1. V5Cr (P63/mmc): DFT (PBEsol) density of states within about 0.4 eV of the Fermi level 0.725 states/eV per atom, shear modulus (Hill average) 76.90 GPa, Young's modulus (Hill average) 204.9 GPa, elastic constant C11 312.0 GPa, elastic constant C12 134.2 GPa, elastic constant C13 160.4 GPa
2. ScZrIrAg (F-43m, No. 216): DFT (r2SCAN) density of states within about 0.4 eV of the Fermi level 0.697 states/eV per atom
3. LaCuRuGe$_2$ (F222, No. 22): DFT (r2SCAN) bulk modulus 107 GPa
4. Ta$_3$CuAu$_2$Zn$_6$ (Cmmm, No. 65): DFT (PBEsol) density of states within about 0.4 eV of the Fermi level 0.368 states/eV per atom, shear modulus (Hill average) 57.97 GPa, Young's modulus (Hill average) 154.8 GPa, highest zone-centre vibration of the computed cell 205.2 cm⁻¹, energy of mixing from TaCuZn2 and TaAuZn2 in the P4/mmm structure -4.624 meV/atom, Poisson's ratio (Hill average) 0.335
5. WMoPt$_4$(110) surface (P4/mmm, No. 123), 7.8 Å film: HISS+SOC work function 4.98 eV
6. HfVO$_4$ (P2/c, No. 13), neutral Li at an interstitial site, 24-atom cell: DFT (PBEsol) density of states within about 0.4 eV of the Fermi level 0.341 states/eV per atom, spin polarisation near the Fermi level 98.67 %, net spin moment of the cell 5 μB, largest spin moment on one atom 1.053 μB
7. TiNiAl$_2$, (001)-cut slab, about 12 Å thick (on the ordered crystal's own axes): hybrid DFT (HSE06) computed band gap 0.00 eV
8. Mn$_3$BeSe$_4$ (P-43m, No. 215): SevenNet-l3i5 (machine-learned potential) (remark: not the ground state) formation energy -0.48 eV/atom
9. Rh$_3$Si(101) surface (I4/mcm, No. 140), 6.5 Å film: rev-vdW-DF2 (remark: doubtful: it includes the strain energy of another functional's geometry) surface energy 2.26 J/m2
10. ZrF$_4$(001) surface (P2$_1$/c, No. 14), 15.3 Å film: DFT (r2SCAN) surface energy 0.71 J/m2
11. Hf3TiS3Se5, sheet: hybrid DFT (HSE06) ionization potential 6.14 eV
12. SrPuO$_4$(11-20) surface (R-3m, No. 166), 3.9 Å film: LDA+U largest spin moment on one atom 2.096 μB
13. Hf$_3$SnS$_8$ (P2/m, No. 10): r2SCANh computed widest gap near the Fermi level 1.216 eV, computed gap between filled and empty levels 1.216 eV
14. AgCl (P42/mnm), (100) surface, 10.6 Å film: DFT-LDA ionization potential 6.33 eV [measured: AgCl (Fm-3m): ionisation energy 7.55 eV (UPS)]
15. hexagonal CsAlF$_4$, Ga atom occupying an Al lattice site, 1 in 6: hybrid DFT (HSE06) substitution energy 3.73 eV
16. Y$_6$Rh$_5$Ga(001) surface (Immm, No. 71), 7.2 Å film: DFT (PBEsol) density of states within about 0.2 eV of the Fermi level 0.728 states/eV per atom
17. Hf$_5$RuZn$_4$ (P4/mmm, No. 123), Nb atom occupying a Hf lattice site (site 1 of 3), 1 in 20: DFT (r2SCAN) lattice constant a 3.255 Å, lattice constant c 16.43 Å, mean distance from the doped site to its 8 nearest neighbours 2.816 Å, change in volume per atom -0.467 %
18. CaMg$_2$Au$_2$ (P4/mmm, No. 123), neutral Ca vacancy, 30-atom cell, from the pure elements: optPBE-vdW (remark: doubtful: it includes the strain energy of another functional's geometry) formation energy 2.76 eV
19. CdZn7O8 (P3m1), La substituting for Cd, 1 in 4: DFT (r2SCAN) lattice constant a 3.280 Å, lattice constant c 21.37 Å, mean distance from the doped site to its 4 nearest neighbours 2.256 Å, change in volume per atom 1.224 %
20. WCoGe (P31m, No. 157), Sb atom occupying a Ge lattice site (9-fold site), 1 in 9: hybrid DFT (HSE06) (remark: doubtful: the cell isn't fully relaxed) substitution energy 0.82 eV
21. Y$_3$Cu$_2$Zn$_4$ (C2/m, No. 12): MACE-MPA-0 (machine-learned potential) shear modulus (Hill average) 25.72 GPa, Young's modulus (Hill average) 67.60 GPa, Poisson's ratio (Hill average) 0.314, longitudinal speed of sound in a polycrystal 3.950 km/s, transverse speed of sound in a polycrystal 2.056 km/s, elastic Debye temperature 252.9 K
22. Sr2MgS3 (P-3m1), neutral Sr vacancy, 24-atom cell, from the pure elements: BLYP (remark: doubtful: it includes the strain energy of another functional's geometry) formation energy 6.61 eV
23. NbSe$_2$Br$_2$ (C2/m, No. 12), P atom occupying a Se lattice site (site 1 of 2), 1 in 20: rVV10 substitution energy 0.54 eV
24. Li$_4$Pb$_2$SnGeS$_4$Se$_4$ (P2, No. 3): DFT (r2SCAN) volume 23.3 Å³/atom